According to MACE-MPA-0 (machine-learned potential), monoclinic zinc metasilicate in C2/m, No. 12 has a G$_{VRH}$ of 101.4 GPa and a Young's modulus (Voigt–Reuss–Hill average) of 251.6 GPa.
At the PET-MAD-S 1.6 (machine-learned potential) level, monoclinic InSc$_5$N$_6$ in Cm, No. 8 shows a G$_{VRH}$ of 67.67 GPa, a Young's modulus (Voigt–Reuss–Hill average) of 177.0 GPa, a Hill-averaged Poisson ratio of 0.308, a longitudinal sound speed in the polycrystalline material of 7.508 km s⁻¹, a transverse elastic wave velocity in the polycrystal of 3.954 km s⁻¹ and a θ$_D$ from the mean sound velocity of 552.2 K.
According to MACE-MPA-0 (machine-learned potential), orthorhombic FeIrNi$_2$ in Pmm2, No. 25 has a G$_{VRH}$ of 113.2 GPa and a Young's modulus (Voigt–Reuss–Hill average) of 292.0 GPa.
At the DFT-PBE level, rhombohedral MgZnSe$_2$ in R3m, No. 160 shows a G$_{VRH}$ of 20.20 GPa, a Young's modulus (Voigt–Reuss–Hill average) of 53.42 GPa and an E − E(R$\bar{3}$m) of -168.1 meV/atom.